Computed values

At the DFT (LDA) level, La4S4TeSe in C2/m shows an alloy formation enthalpy from the Immm parent compounds La<sub>2</sub>S<sub>2</sub>Te and La<sub>2</sub>S<sub>2</sub>Se of 8.86 meV atom⁻¹.